DFT results

r2SCAN+U+rVV10 gives trigonal Tl3AgMn2Cl8 (thallium silver manganese chloride) [P-3m1, No. 164] a hole mass (in the ab plane) of 2.0 m_e and a hole mass (along c) of 47 m_e.
r2SCAN gives tetragonal CrMn2SnN (chromium manganese tin nitride) [P4/mmm, No. 123] a colour CIELAB (L*) of 77, a colour CIELAB (a*) of 0.00, a colour CIELAB (b*) of 5 and a colour CIELAB (C*) of 5.